Computed values

Q: What does PET-OMAD-S (machine-learned potential) give for HfNb3C4 (P-43m)?
A: The arithmetic mean of the Voigt and Reuss shear moduli is 57.10 GPa, the Hill-averaged Young's modulus is 155.9 GPa, the elastic tensor component C11 is 247.3 GPa, the elastic tensor component C12 is 165.9 GPa, the elastic tensor component C44 is 71.64 GPa and the νH is 0.365.

Task: estimate the PET-OMat-S (machine-learned potential) result for Re3Cr3Pt2 (Amm2).
Answer: arithmetic mean of the Voigt and Reuss shear moduli 111.6 GPa and Hill-averaged Young's modulus 292.6 GPa